Relaxed structures from a DFT study of Cl on O's site in amorphous In-Ga oxide (In:Ga = 1:5)

They can include metastable forms and reference structures, such as a clean host or a free molecule. Learned potentials proposed many of the starting structures, and made any amorphous part.

A periodic cell (ClGa60In12O107, charge +1), relaxed in r2SCAN:
180
Lattice="12.9607 0 0 0 12.9607 0 0 0 12.9607" pbc="T T T"
In 6.841 8.699 0
O 12.89 2.356 0.13
O 4.891 11.885 0.183
Ga 5.386 0.938 0.347
Ga 11.875 3.944 0.29
O 3.111 5.002 0.269
O 10.524 9.993 0.482
Ga 8.31 0.28 0.557
Ga 4.388 6.274 0.766
O 5.283 2.848 0.879
O 0.448 5.011 0.884
O 10.791 6.9 0.92
O 7.741 10.472 0.901
Ga 11.283 11.861 1.021
Ga 3.039 12.343 0.967
O 3.274 7.662 1.146
O 7.75 7.215 1.183
O 5.33 9.426 1.245
O 2.585 2.7 1.319
Ga 9.355 3.133 1.306
O 0.904 8.061 1.306
O 7.85 4.205 1.405
In 11.991 8.749 1.35
Ga 6.155 11.167 1.551
Ga 0.305 1.427 1.695
O 8.829 1.516 1.842
O 6.873 12.944 1.771
O 1.534 0.077 1.922
O 4.262 0.558 1.879
Ga 1.487 4.002 1.928
O 10.795 4.151 1.949
O 2.598 10.708 1.881
O 12.514 10.738 1.97
O 11.734 0.528 2.061
Ga 6.184 3.748 2.212
O 5.306 5.469 2.196
In 9.232 9.909 2.347
O 9.82 11.851 2.262
Ga 10.493 5.968 2.452
Ga 4.076 9.735 2.505
Ga 3.674 2.114 2.677
Ga 1.986 7.64 2.714
Ga 1.028 11.419 2.735
O 0.409 2.862 2.925
Ga 7.55 7.207 3.003
O 10.82 8.532 3.125
O 5.137 11.162 3.155
Ga 7.567 0.99 3.256
O 7.71 9.022 3.45
Cl 2.195 5.398 3.459
O 7.007 2.755 3.592
O 4.584 3.442 3.638
O 8.982 6.148 3.558
O 3.413 8.495 3.621
O 11.837 5.861 3.691
In 10.775 0.025 3.814
Ga 4.759 5.432 4.05
O 0.761 7.874 4.081
O 3.316 1.15 4.241
In 11.934 3.725 4.198
O 6.19 6.838 4.19
Ga 4.587 12.614 4.209
O 8.908 0.664 4.414
Ga 11.776 7.608 4.479
O 0.742 11.505 4.542
O 6.242 0.403 4.696
O 9.984 3.838 4.947
O 11.486 1.58 5.137
Ga 6.088 2.878 5.239
Ga 7.121 9.452 5.154
O 10.816 11.38 5.191
Ga 9.505 5.545 5.3
O 3.774 6.403 5.354
Ga 4.004 8.219 5.378
O 3.764 11.686 5.526
O 5.681 4.708 5.585
Ga 12.418 10.62 5.633
O 7.862 11.023 5.648
O 5.378 9.372 5.738
Ga 3.206 2.27 5.752
In 9.36 1.99 5.94
Ga 6.704 6.495 5.95
O 10.656 6.844 5.888
Ga 1.176 7.978 5.909
O 12.38 8.803 5.917
O 0.005 3.713 6.047
O 2.891 4.024 6.105
O 7.841 8.002 6.061
In 1.934 12.256 6.244
Ga 7.046 12.608 6.237
O 2.637 8.909 6.4
O 4.91 2.047 6.473
O 7.477 2.686 6.519
O 8.121 5.461 6.553
Ga 9.557 11.48 6.597
O 0.599 6.424 6.714
O 2.087 1.278 6.762
Ga 12.166 2.228 6.783
O 8.652 0.119 7.017
Ga 1.357 4.718 7.021
Ga 4.268 5.302 6.963
O 0.384 11.127 7.137
O 5.468 6.821 7.272
In 4.417 10.582 7.267
O 9.651 9.746 7.42
O 10.511 2.516 7.595
O 5.877 12.145 7.632
Ga 7.469 4.12 7.668
In 11.679 7.026 7.697
Ga 8.638 8.275 7.671
O 12.902 1.038 7.942
O 10.92 11.779 7.972
O 2.761 11.497 8.133
O 5.684 4.222 8.246
O 2.885 5.41 8.228
Ga 5.029 2.496 8.288
Ga 1.604 1.793 8.535
O 0.908 3.617 8.549
O 9.62 7.04 8.616
Ga 1.339 10.447 8.597
O 12.073 8.841 8.754
O 7.284 8.926 8.765
O 4.623 9.24 8.849
Ga 10.838 10.142 8.788
Ga 5.789 7.719 8.875
Ga 12.199 12.671 8.925
O 3.34 2.533 8.966
O 8.741 4.147 9.031
Ga 9.986 2.682 9.337
O 1.751 8.807 9.305
O 12.463 6.122 9.4
Ga 6.088 12.669 9.389
O 6.105 1.567 9.49
Ga 2.807 4.232 9.649
Ga 8.685 5.897 9.721
O 6.907 6.34 9.733
O 0.222 11.349 9.852
Ga 12.733 4.397 10.028
O 4.461 6.941 10.027
Ga 3.403 8.442 10.02
O 7.636 11.84 10.05
O 10.973 0.387 10.109
O 1.56 0.861 10.107
O 8.763 1.604 10.247
O 11.549 3.003 10.234
Ga 7.553 9.954 10.276
In 0.133 8.009 10.415
O 9.963 10.647 10.363
O 4.543 12.223 10.37
Ga 9.305 12.633 10.544
Ga 5.521 5.463 10.7
Ga 3.093 0.415 10.898
Ga 7.182 2.317 10.916
O 4.181 4.201 10.95
O 1.446 4.315 10.943
O 6.036 9.796 11.323
O 6.854 4.063 11.36
O 9.178 5.863 11.5
O 11.269 8.084 11.463
O 8.395 8.782 11.486
O 1.648 7.146 11.644
Ga 4.552 10.811 11.629
O 3.36 9.389 11.66
Ga 0.649 11.407 11.699
O 12.032 5.15 11.815
Ga 10.066 9.447 11.767
In 11.477 1.377 11.852
O 3.976 1.526 12.092
Ga 10.796 6.447 12.095
O 0.593 9.619 12.101
O 2.373 12.1 12.161
O 6.978 1.07 12.328
Ga 1.46 5.487 12.357
O 5.728 6.42 12.439
O 9.647 12.765 12.414
O 12.341 12.436 12.536
O 10.273 2.953 12.69
Ga 3.835 3.325 12.656
In 7.607 5.498 12.808
Ga 2.046 8.588 12.821

A periodic cell (ClGa60In12O107, charge +1), relaxed in HSE06:
180
Lattice="12.9607 0 0 0 12.9607 0 0 0 12.9607" pbc="T T T"
In 6.865 8.735 0.041
O 12.851 2.338 0.138
O 4.889 11.899 0.178
Ga 5.357 0.957 0.321
Ga 11.856 3.937 0.267
O 3.108 4.999 0.254
Ga 8.277 0.348 0.517
O 10.539 9.988 0.508
Ga 4.38 6.269 0.764
O 5.268 2.862 0.853
O 0.442 4.998 0.852
O 10.796 6.92 0.924
O 7.742 10.467 0.962
Ga 3.028 12.36 0.971
O 3.266 7.655 1.132
Ga 11.315 11.843 1.075
O 7.715 7.206 1.181
O 5.321 9.458 1.241
O 2.567 2.712 1.327
Ga 9.339 3.15 1.293
O 0.91 8.09 1.313
O 7.824 4.202 1.387
In 11.996 8.748 1.38
Ga 6.152 11.197 1.554
Ga 0.294 1.435 1.708
O 6.879 0.002 1.757
O 4.251 0.58 1.844
O 8.827 1.53 1.827
O 1.529 0.093 1.936
Ga 1.467 4.011 1.923
O 10.775 4.172 1.903
O 2.606 10.74 1.9
O 12.552 10.724 1.984
O 11.756 0.505 2.105
Ga 6.159 3.744 2.201
O 5.302 5.476 2.191
O 9.871 11.821 2.315
Ga 10.51 5.968 2.443
In 9.245 9.91 2.377
Ga 4.079 9.765 2.508
Ga 3.667 2.119 2.666
Ga 1.994 7.651 2.708
Ga 1.042 11.438 2.756
O 0.381 2.884 2.921
Ga 7.566 7.198 3.003
O 10.835 8.529 3.14
Ga 7.577 0.99 3.247
O 5.133 11.193 3.151
Cl 2.203 5.405 3.435
O 9.002 6.147 3.549
O 7.742 9.003 3.472
O 6.98 2.739 3.577
O 4.58 3.452 3.604
O 3.418 8.511 3.605
O 11.837 5.847 3.693
In 10.783 0.023 3.846
Ga 4.77 5.428 4.038
O 0.772 7.84 4.086
O 3.35 1.152 4.236
In 11.949 3.733 4.227
O 6.215 6.819 4.188
Ga 4.605 12.618 4.242
O 8.924 0.691 4.399
Ga 11.789 7.596 4.485
O 0.761 11.507 4.559
O 6.268 0.38 4.705
O 10.003 3.84 4.948
O 11.486 1.58 5.151
Ga 6.101 2.879 5.236
Ga 7.135 9.438 5.165
O 10.839 11.384 5.218
Ga 9.518 5.545 5.291
O 3.791 6.401 5.329
Ga 4.005 8.217 5.358
O 3.775 11.686 5.543
O 5.677 4.698 5.571
Ga 12.438 10.618 5.645
O 5.382 9.364 5.726
O 7.88 11.005 5.658
Ga 3.21 2.262 5.752
In 9.366 1.993 5.935
Ga 6.707 6.491 5.948
O 10.678 6.828 5.893
Ga 1.179 7.96 5.911
O 12.398 8.802 5.905
O 0.005 3.701 6.063
O 2.887 4.016 6.087
O 7.837 8 6.092
Ga 7.066 12.586 6.24
In 1.949 12.241 6.259
O 2.643 8.884 6.387
O 4.917 2.046 6.457
O 7.491 2.688 6.504
O 8.122 5.449 6.524
Ga 9.575 11.471 6.611
O 0.595 6.416 6.724
O 2.09 1.262 6.752
Ga 12.158 2.222 6.794
Ga 4.27 5.294 6.941
O 8.67 0.11 6.998
Ga 1.363 4.714 7.02
O 0.406 11.119 7.144
O 5.469 6.806 7.265
In 4.431 10.57 7.264
O 9.64 9.752 7.457
O 10.503 2.51 7.594
O 5.893 12.123 7.633
Ga 7.477 4.121 7.653
In 11.675 7.015 7.706
Ga 8.634 8.278 7.697
O 12.905 1.041 7.947
O 10.94 11.768 7.983
O 2.779 11.476 8.129
O 5.696 4.207 8.216
O 2.895 5.398 8.206
Ga 5.033 2.494 8.272
Ga 1.613 1.793 8.523
O 0.922 3.618 8.553
O 9.608 7.021 8.613
Ga 1.346 10.459 8.616
O 12.06 8.825 8.757
O 7.282 8.905 8.799
O 4.628 9.232 8.837
Ga 10.845 10.141 8.806
O 3.344 2.545 8.932
Ga 5.78 7.702 8.869
Ga 12.198 12.682 8.938
O 8.739 4.151 9.022
Ga 9.983 2.687 9.336
O 1.747 8.817 9.317
O 12.46 6.121 9.399
Ga 6.081 12.657 9.388
O 6.093 1.553 9.475
Ga 2.792 4.226 9.629
Ga 8.668 5.891 9.73
O 6.89 6.326 9.726
O 0.228 11.365 9.86
Ga 12.721 4.399 10.033
O 4.451 6.949 10.025
Ga 3.405 8.456 10.013
O 7.631 11.827 10.048
O 10.968 0.391 10.118
O 1.586 0.852 10.08
O 8.75 1.605 10.223
O 11.541 3.005 10.23
Ga 7.54 9.947 10.295
In 0.126 8.006 10.412
O 9.988 10.66 10.378
O 4.545 12.211 10.38
Ga 9.298 12.63 10.537
Ga 5.503 5.466 10.703
Ga 3.091 0.397 10.902
Ga 7.172 2.325 10.885
O 4.165 4.203 10.931
O 1.435 4.329 10.93
O 6.85 4.063 11.34
O 6.04 9.791 11.355
O 9.152 5.89 11.511
O 11.26 8.089 11.453
O 8.404 8.827 11.523
O 1.623 7.148 11.648
Ga 4.559 10.803 11.648
O 3.354 9.397 11.653
Ga 0.633 11.408 11.712
O 11.986 5.148 11.808
Ga 10.084 9.469 11.785
In 11.44 1.357 11.871
O 3.956 1.537 12.075
Ga 10.778 6.464 12.101
O 0.597 9.621 12.088
O 2.351 12.115 12.175
O 6.947 1.096 12.307
Ga 1.469 5.486 12.348
O 5.709 6.386 12.435
O 9.604 12.784 12.397
Ga 3.827 3.333 12.637
O 12.31 12.421 12.551
O 10.252 2.935 12.681
In 7.581 5.495 12.801
Ga 2.039 8.587 12.811

A periodic cell (Ga60In12O108), relaxed in r2SCAN:
180
Lattice="12.9607 0 0 0 12.9607 0 0 0 12.9607" pbc="T T T"
In 6.934 8.711 0.005
O 12.902 2.343 0.148
O 4.914 11.834 0.156
Ga 5.369 0.955 0.302
O 3.127 5.003 0.253
Ga 11.959 3.944 0.405
O 10.602 9.978 0.515
Ga 8.291 0.257 0.56
O 5.316 2.867 0.803
Ga 4.4 6.202 0.883
O 10.821 6.88 0.939
O 7.797 10.503 0.897
Ga 3.084 12.283 0.911
O 0.516 4.979 1.017
Ga 11.403 11.896 1.092
O 7.782 7.202 1.191
O 3.394 7.701 1.162
O 5.42 9.383 1.231
O 2.528 2.732 1.345
Ga 9.398 3.119 1.344
O 0.988 7.97 1.39
In 12.099 8.741 1.371
O 7.908 4.233 1.453
Ga 6.164 11.129 1.563
Ga 0.423 1.539 1.743
O 4.269 0.544 1.784
O 8.714 1.552 1.828
O 2.604 10.669 1.803
O 6.87 12.894 1.779
O 1.618 0.114 1.929
O 10.822 4.127 2.03
O 12.598 10.745 2.004
O 11.857 0.579 2.127
Ga 6.227 3.76 2.112
Ga 1.697 4.195 2.163
In 9.325 9.938 2.339
O 9.906 11.893 2.26
O 5.191 5.285 2.362
Ga 4.039 9.57 2.377
Ga 10.492 5.981 2.482
Ga 3.399 1.848 2.714
Ga 2.025 7.367 2.809
Ga 1.118 11.445 2.753
O 0.543 2.953 3.03
O 2.527 5.57 3.033
Ga 7.545 7.263 3.018
O 10.91 8.533 3.137
O 5.069 11.059 3.105
Ga 7.475 0.949 3.276
O 7.818 9.078 3.433
O 6.621 2.643 3.545
O 8.97 6.173 3.57
O 3.345 8.488 3.627
O 11.813 5.851 3.732
In 10.799 0.069 3.836
O 3.83 3.248 3.895
Ga 4.124 5.162 4.041
In 11.944 3.743 4.224
O 6.136 7.107 4.157
O 0.804 7.654 4.169
O 3.257 0.813 4.258
Ga 4.606 12.427 4.267
O 8.915 0.773 4.355
Ga 11.835 7.597 4.515
O 0.817 11.524 4.553
O 6.274 0.216 4.693
O 9.98 3.863 4.985
Ga 7.143 9.382 5.137
O 11.498 1.611 5.151
O 10.88 11.405 5.205
Ga 6.088 2.95 5.309
Ga 9.498 5.582 5.314
Ga 4.051 8.199 5.317
O 5.55 4.731 5.364
O 3.624 6.403 5.403
Ga 3.22 2.341 5.568
Ga 12.496 10.637 5.635
O 3.789 11.545 5.605
O 7.925 10.938 5.681
Ga 6.605 6.459 5.809
O 5.417 9.341 5.771
O 10.669 6.864 5.922
O 12.462 8.825 5.91
In 9.372 1.995 5.956
Ga 1.254 7.929 5.953
O 12.943 3.753 6.095
O 7.857 7.938 6.051
O 2.875 4.055 6.238
In 2.009 12.311 6.253
Ga 7.077 12.503 6.25
O 4.89 2.028 6.41
O 2.71 8.876 6.433
O 7.483 2.703 6.514
O 8.027 5.432 6.461
Ga 9.611 11.443 6.606
O 2.111 1.365 6.677
Ga 12.187 2.239 6.802
O 0.602 6.441 6.832
O 8.687 0.093 6.973
Ga 4.195 5.346 6.996
Ga 1.338 4.734 7.097
O 0.443 11.161 7.149
O 5.471 6.779 7.251
In 4.413 10.491 7.31
O 9.687 9.722 7.462
O 10.526 2.482 7.617
Ga 8.654 8.246 7.638
O 5.906 12.082 7.646
Ga 7.465 4.151 7.67
In 11.684 7.009 7.743
O 12.943 1.013 7.907
O 10.951 11.771 8.002
O 5.66 4.2 8.146
Ga 5.013 2.472 8.231
O 2.802 11.512 8.185
O 2.868 5.455 8.335
Ga 1.645 1.806 8.481
O 0.887 3.599 8.583
O 9.621 7.004 8.602
Ga 1.377 10.456 8.612
O 12.1 8.818 8.784
O 7.31 8.871 8.767
Ga 10.881 10.134 8.819
Ga 5.809 7.658 8.873
O 4.651 9.185 8.897
Ga 12.248 12.675 8.942
O 3.355 2.536 8.97
O 8.757 4.15 9.004
Ga 9.998 2.681 9.348
O 1.78 8.813 9.342
O 6.113 1.559 9.449
Ga 6.118 12.653 9.382
O 12.438 6.101 9.473
Ga 2.849 4.228 9.703
Ga 8.704 5.884 9.736
O 6.917 6.293 9.762
O 0.225 11.312 9.878
O 1.582 0.825 10.03
O 7.681 11.818 10.032
O 11.015 0.402 10.122
Ga 12.767 4.373 10.073
O 4.501 6.911 10.082
Ga 3.423 8.398 10.064
O 8.771 1.594 10.234
O 11.53 3.03 10.277
Ga 7.594 9.926 10.255
In 0.176 7.988 10.443
O 10.025 10.654 10.401
O 4.582 12.206 10.372
Ga 9.345 12.626 10.547
Ga 5.535 5.445 10.793
Ga 3.096 0.383 10.861
Ga 7.182 2.294 10.901
O 4.232 4.146 10.971
O 1.478 4.286 10.987
O 6.09 9.763 11.314
O 6.929 4.045 11.363
O 9.248 5.842 11.498
O 11.308 8.069 11.483
O 8.461 8.772 11.477
Ga 4.6 10.77 11.607
O 1.667 7.119 11.692
O 3.381 9.373 11.681
Ga 0.656 11.363 11.726
Ga 10.125 9.448 11.8
In 11.469 1.387 11.892
O 12.142 5.148 11.911
O 3.939 1.512 12.072
Ga 10.863 6.425 12.117
O 2.369 12.085 12.128
O 0.614 9.584 12.193
O 6.962 1.026 12.296
Ga 1.423 5.457 12.422
O 9.651 12.826 12.41
O 5.751 6.308 12.539
O 12.353 12.421 12.543
O 10.318 2.997 12.739
Ga 3.788 3.302 12.692
In 7.682 5.487 12.81
Ga 2.095 8.544 12.889

A periodic cell (ClGa60In12O107, charge -1), relaxed in r2SCAN:
180
Lattice="12.9607 0 0 0 12.9607 0 0 0 12.9607" pbc="T T T"
O 0.019 2.344 0.132
Ga 2.087 8.787 0.07
O 4.916 11.79 0.152
Ga 5.414 0.9 0.297
Ga 11.945 3.917 0.345
O 3.182 5.061 0.276
O 10.487 9.941 0.477
Ga 4.441 6.345 0.755
Ga 8.425 12.762 0.84
O 5.308 2.835 0.907
O 0.488 4.979 0.925
O 10.904 6.891 0.946
O 3.568 7.906 0.93
O 7.779 10.749 0.859
Ga 11.257 11.978 0.9
Ga 3.045 12.191 0.933
O 7.864 7.244 1.162
O 2.601 2.728 1.303
Ga 9.391 3.017 1.311
In 12.09 8.829 1.316
O 7.916 4.168 1.447
O 2.619 10.414 1.386
O 5.706 9.322 1.518
O 1.007 8.123 1.639
Ga 6.082 11.184 1.635
O 4.204 0.548 1.714
Ga 0.384 1.382 1.697
O 8.76 1.441 1.8
O 12.393 10.873 1.891
O 1.565 12.906 1.929
O 6.805 12.928 1.891
O 11.718 0.608 1.999
Ga 1.535 4.013 2.02
O 10.825 4.106 2.005
Ga 6.227 3.734 2.241
O 5.382 5.503 2.165
Ga 4.009 9.42 2.169
O 9.773 11.938 2.178
In 9.292 9.955 2.35
Ga 10.542 5.937 2.448
Ga 3.767 2.103 2.592
O 0.435 2.829 2.944
Ga 0.84 11.47 2.889
Ga 7.579 7.24 2.975
O 4.818 11.152 3.028
O 10.833 8.589 3.116
Ga 7.612 0.953 3.302
Cl 2.277 5.449 3.421
Ga 1.506 8.211 3.44
O 7.81 9.038 3.466
O 7.053 2.721 3.645
O 4.647 3.458 3.575
O 9.024 6.174 3.562
O 3.395 8.486 3.581
O 11.835 5.935 3.767
O 0.918 9.961 3.948
In 11.006 12.928 3.866
Ga 4.731 5.466 3.995
O 3.398 1.177 4.18
In 11.933 3.688 4.207
O 6.226 6.868 4.167
Ga 4.535 12.528 4.227
O 9.03 0.6 4.375
O 0.247 12.307 4.515
Ga 11.417 7.599 4.581
O 6.246 0.26 4.706
O 9.977 3.811 4.957
Ga 7.098 9.422 5.146
O 10.799 11.156 5.058
O 11.465 1.623 5.162
Ga 6.139 2.919 5.266
Ga 9.426 5.477 5.31
Ga 3.956 8.286 5.332
Ga 12.558 10.475 5.289
O 3.839 6.44 5.362
O 5.682 4.729 5.546
O 3.584 11.732 5.547
Ga 3.262 2.28 5.693
O 5.349 9.429 5.717
O 7.89 10.956 5.656
Ga 1.216 7.754 5.778
O 12.377 8.615 5.802
In 9.373 1.914 5.939
Ga 6.668 6.492 5.939
O 10.485 6.81 6.002
O 0.021 3.679 6.053
O 2.922 4.026 6.107
O 7.815 7.99 6.078
In 1.721 12.366 6.212
Ga 7.057 12.516 6.25
O 4.95 2.06 6.456
O 7.523 2.685 6.543
O 2.614 8.804 6.479
Ga 9.629 11.405 6.514
O 8.074 5.448 6.574
O 2.154 1.34 6.762
Ga 12.176 2.206 6.801
O 0.579 6.338 6.782
Ga 4.264 5.329 6.943
O 0.396 10.9 6.906
O 8.687 0.042 6.98
Ga 1.373 4.663 7.04
In 4.276 10.608 7.247
O 5.483 6.808 7.303
O 9.689 9.709 7.428
O 10.522 2.448 7.621
O 5.856 12.106 7.629
Ga 7.488 4.107 7.714
In 11.716 7.041 7.724
Ga 8.661 8.245 7.666
O 0.009 0.942 7.86
O 10.981 11.772 7.906
O 2.62 11.514 8.119
O 5.7 4.213 8.239
O 2.907 5.389 8.24
Ga 5.048 2.492 8.283
Ga 1.635 1.801 8.525
Ga 1.26 10.324 8.455
O 0.906 3.594 8.572
O 9.648 7.05 8.661
O 7.302 8.913 8.757
O 12.135 8.855 8.759
O 4.628 9.279 8.834
Ga 10.89 10.158 8.763
Ga 5.788 7.741 8.872
Ga 12.194 12.674 8.934
O 3.371 2.531 9.004
O 8.796 4.154 9.041
O 1.749 8.763 9.31
Ga 10.001 2.659 9.361
Ga 6.109 12.677 9.37
O 6.158 1.569 9.454
O 12.47 6.142 9.452
Ga 2.864 4.248 9.683
O 6.934 6.332 9.722
Ga 8.714 5.898 9.752
O 0.212 11.302 9.787
Ga 3.417 8.491 10.025
O 7.665 11.839 10.036
O 10.968 0.419 10.088
O 1.532 0.904 10.108
Ga 12.768 4.425 10.073
O 4.487 6.985 10.061
O 11.589 3.008 10.222
Ga 7.545 9.966 10.246
O 8.78 1.603 10.296
O 4.547 12.267 10.328
O 10.034 10.668 10.353
In 0.179 8.015 10.482
Ga 9.314 12.651 10.617
Ga 5.571 5.49 10.728
Ga 3.09 0.472 10.885
Ga 7.174 2.255 10.997
O 4.234 4.232 10.968
O 1.495 4.412 10.959
O 6.035 9.777 11.303
O 6.904 4.037 11.384
O 11.273 8.063 11.444
O 9.208 5.873 11.531
O 8.414 8.824 11.463
Ga 4.555 10.835 11.549
O 3.286 9.51 11.579
Ga 0.684 11.405 11.644
Ga 10.103 9.448 11.736
In 11.575 1.42 11.812
O 12.053 5.119 11.851
O 1.589 7.254 11.863
O 4.025 1.585 12.026
Ga 10.839 6.435 12.125
O 2.369 12.157 12.101
O 0.533 9.652 12.221
O 6.969 0.946 12.298
Ga 1.511 5.543 12.434
O 5.825 6.426 12.436
O 12.39 12.484 12.441
O 9.71 12.719 12.471
O 10.356 2.943 12.72
Ga 3.869 3.348 12.684
In 7.653 5.461 12.852
In 6.911 8.733 12.939

A periodic cell (ClGa60In12O107, charge -1), relaxed in HSE06:
180
Lattice="12.9607 0 0 0 12.9607 0 0 0 12.9607" pbc="T T T"
In 6.97 8.806 0.029
O -0.001 2.333 0.142
Ga 2.084 8.797 0.062
O 4.918 11.801 0.151
Ga 5.391 0.923 0.263
Ga 11.928 3.91 0.334
O 3.169 5.056 0.273
O 10.494 9.933 0.498
Ga 4.431 6.339 0.751
O 5.287 2.852 0.885
O 0.479 4.971 0.901
O 3.567 7.904 0.919
O 7.789 10.741 0.915
Ga 11.277 11.973 0.918
Ga 3.047 12.191 0.939
Ga 8.455 12.741 0.888
O 10.899 6.904 0.952
O 7.828 7.238 1.156
O 2.577 2.729 1.319
Ga 9.371 3.018 1.284
In 12.088 8.824 1.333
O 7.891 4.157 1.415
O 2.633 10.408 1.356
O 5.701 9.351 1.523
O 1.003 8.141 1.641
Ga 6.066 11.212 1.648
O 4.205 0.566 1.688
Ga 0.391 1.39 1.706
O 8.776 1.441 1.808
O 12.41 10.863 1.887
O 1.57 12.907 1.942
O 6.83 12.925 1.904
O 11.75 0.578 2.033
Ga 1.518 4.026 2.015
O 10.799 4.117 1.961
Ga 4.002 9.414 2.148
Ga 6.205 3.735 2.225
O 5.37 5.506 2.165
O 9.796 11.93 2.194
Ga 10.554 5.927 2.44
In 9.319 9.958 2.385
Ga 3.759 2.104 2.584
O 0.407 2.852 2.94
Ga 0.822 11.491 2.906
Ga 7.597 7.233 2.974
O 4.79 11.185 3.017
O 10.849 8.593 3.131
Ga 7.618 0.963 3.306
Cl 2.268 5.456 3.414
Ga 1.506 8.231 3.438
O 4.639 3.464 3.55
O 7.836 9.026 3.476
O 7.027 2.716 3.632
O 9.043 6.173 3.553
O 3.392 8.503 3.572
O 11.838 5.922 3.763
In 11.013 12.94 3.89
Ga 4.735 5.459 3.985
O 0.924 9.979 3.952
O 3.419 1.179 4.179
In 11.947 3.694 4.237
O 6.253 6.85 4.162
Ga 4.548 12.534 4.242
O 9.042 0.619 4.372
O 0.257 12.312 4.536
Ga 11.437 7.588 4.584
O 6.262 0.246 4.716
O 9.996 3.814 4.956
O 10.814 11.168 5.069
O 11.467 1.625 5.175
Ga 7.109 9.408 5.152
Ga 6.141 2.919 5.263
Ga 9.438 5.478 5.301
O 3.855 6.439 5.339
Ga 3.955 8.285 5.316
Ga 12.57 10.478 5.301
O 5.674 4.72 5.535
O 3.607 11.736 5.564
Ga 3.257 2.271 5.699
O 5.355 9.419 5.705
O 7.901 10.942 5.657
Ga 1.213 7.752 5.78
O 12.379 8.62 5.8
In 9.376 1.916 5.939
Ga 6.67 6.487 5.935
O 10.509 6.793 6.001
O 0.013 3.675 6.077
O 2.911 4.018 6.093
O 7.812 7.987 6.1
In 1.747 12.347 6.214
Ga 7.07 12.499 6.252
O 4.95 2.062 6.446
O 7.531 2.686 6.526
O 8.073 5.433 6.542
O 2.621 8.788 6.467
Ga 9.639 11.399 6.521
O 2.141 1.325 6.753
Ga 12.165 2.203 6.815
O 0.573 6.337 6.783
Ga 4.264 5.323 6.922
O 0.42 10.899 6.91
O 8.7 0.033 6.963
Ga 1.377 4.666 7.041
In 4.297 10.599 7.244
O 5.484 6.794 7.294
O 9.674 9.718 7.455
O 10.508 2.443 7.622
O 5.876 12.086 7.635
Ga 7.495 4.107 7.699
In 11.712 7.033 7.732
Ga 8.654 8.251 7.686
O 12.959 0.963 7.887
O 11.001 11.76 7.905
O 2.645 11.5 8.111
O 5.711 4.2 8.214
O 2.915 5.381 8.218
Ga 5.051 2.491 8.273
Ga 1.641 1.801 8.519
Ga 1.274 10.341 8.468
O 0.932 3.603 8.585
O 9.632 7.032 8.652
O 12.116 8.839 8.768
O 7.298 8.895 8.787
O 4.634 9.27 8.824
Ga 10.892 10.158 8.774
Ga 5.78 7.723 8.867
Ga 12.187 12.679 8.941
O 3.373 2.54 8.974
O 8.794 4.157 9.03
O 1.743 8.775 9.318
O 6.153 1.559 9.438
Ga 9.993 2.662 9.362
Ga 6.111 12.669 9.373
O 12.467 6.143 9.453
Ga 2.838 4.241 9.661
O 6.917 6.318 9.717
Ga 8.696 5.892 9.756
O 0.222 11.318 9.787
Ga 3.417 8.5 10.016
O 7.667 11.83 10.04
O 10.963 0.414 10.102
O 1.556 0.899 10.093
Ga 12.755 4.431 10.082
O 4.477 6.989 10.054
O 11.586 3.007 10.212
O 8.775 1.602 10.288
Ga 7.534 9.962 10.26
O 4.554 12.259 10.34
O 10.064 10.679 10.365
In 0.175 8.016 10.48
Ga 9.306 12.654 10.636
Ga 5.551 5.485 10.725
Ga 3.092 0.456 10.889
Ga 7.166 2.257 10.979
O 4.207 4.234 10.951
O 1.481 4.432 10.954
O 6.048 9.78 11.34
O 6.899 4.037 11.358
O 11.275 8.066 11.448
O 9.184 5.894 11.537
O 8.43 8.866 11.487
O 3.292 9.514 11.567
Ga 4.564 10.829 11.563
Ga 0.681 11.41 11.648
Ga 10.127 9.466 11.745
In 11.578 1.418 11.808
O 12.007 5.112 11.849
O 1.567 7.26 11.868
O 4 1.597 12.014
Ga 10.82 6.446 12.133
O 2.359 12.166 12.112
O 0.539 9.658 12.204
O 6.939 0.968 12.278
Ga 1.513 5.549 12.43
O 5.795 6.373 12.431
O 12.378 12.484 12.443
O 9.689 12.7 12.484
O 10.352 2.91 12.709
Ga 3.855 3.358 12.668
In 7.625 5.462 12.837
